First-principles data

According to HSE06, VCrW (I4mm, #107) has a lowest zone-center optical phonon frequency (negative if imaginary) of 214.9 cm⁻¹.

According to r2SCAN, Hf<sub>3</sub>Co (P4/mmm, #123) has a lowest zone-center optical phonon frequency (negative if imaginary) of 72.09 cm⁻¹.

At the PBEsol level, MgHg<sub>6</sub>Se<sub>5</sub>Te<sub>2</sub> (R3m, #160) shows a lowest zone-center optical phonon frequency (negative if imaginary) of 13.52 cm⁻¹.

At the HSE06 level, Hf<sub>3</sub>CuZn<sub>2</sub> (P4/mmm, #123) shows a lowest zone-center optical phonon frequency (negative if imaginary) of 76.84 cm⁻¹.

According to r2SCAN, KBiTe<sub>2</sub> (R-3m, #166) has a lowest zone-center optical phonon frequency (negative if imaginary) of 59.53 cm⁻¹, a mean phonon thermal conductivity κ<sub>ph</sub> at a temperature of 300 K of 1.565 W m⁻¹ K⁻¹, a basal-plane (⊥ c) lattice thermal conductivity at room temperature of 1.796 W m⁻¹ K⁻¹, a c-axis κ<sub>lat</sub> at room temperature of 1.103 W m⁻¹ K⁻¹ and a direction-averaged lattice contribution to the thermal conductivity at room temperature with every element isotopically pure of 1.574 W m⁻¹ K⁻¹.

At the HSE06 level, Y<sub>2</sub>Fe<sub>2</sub>CSi<sub>2</sub> (C2/m, #12) (at 6 GPa) shows a lowest zone-center optical phonon frequency (negative if imaginary) of 164.3 cm⁻¹.

At the PET-OMat-S (machine-learned potential) level, La<sub>2</sub>IrAg (R3m, #160) shows a lowest zone-center optical phonon frequency (negative if imaginary) of 66.32 cm⁻¹.

According to LDA, KZn2BO3Cl2 (R32) (+1.5% biaxial strain in the (0001) plane) has a lowest zone-center optical phonon frequency (negative if imaginary) of 43.11 cm⁻¹.

According to r2SCAN, CoAg<sub>5</sub> (Cmmm, #65) (remark: not the ground state) has a lowest zone-center optical phonon frequency (negative if imaginary) of 80.90 cm⁻¹.

At the PET-MAD-S 1.6 (machine-learned potential) level, BaMgOPo (P63mc) shows a lowest zone-center optical phonon frequency (negative if imaginary) of 41.16 cm⁻¹.

At the GFN1-xTB (tight binding) level, TiPtS<sub>2</sub>Se<sub>2</sub> (P-3m1, #164) (at 4.5 GPa) (remark: doubtful: it relaxed to a cell whose proportions differ from the given one's by over 8%) shows a lowest zone-center optical phonon frequency (negative if imaginary) of 38.90 cm⁻¹.

At the PBEsol level, MgLaCoAl2 (P4/mmm) shows a lowest zone-center optical phonon frequency (negative if imaginary) of 84.78 cm⁻¹.